compound; symmetry; system; theory; remark; result
RuBi2CaO6; R3, #146; neutral missing Bi atom (v_Bi) (site 1 of 2), 30-atom cell, from the pure elements; PBEsol; -; defect formation energy 1.81 eV
ordered Mg0.25Zn0.75Te; -; slab model of the (11-20) surface, about 11 Å thick, with Se for the outermost Te; HSE06; -; VBM depth below vacuum 5.90 eV
ZnCu2SiSSe3; Cm, #8; -; HSEsol; -; computed smallest valence-to-conduction band gap at the same k-point 1.695 eV
Al2Ga5P7; R3m, #160; neutral P-on-Ga antisite (P_Ga) (site 4 of 5), 42-atom cell, from the pure elements; LDA; doubtful: it includes the strain energy of another functional's geometry; defect formation energy 2.69 eV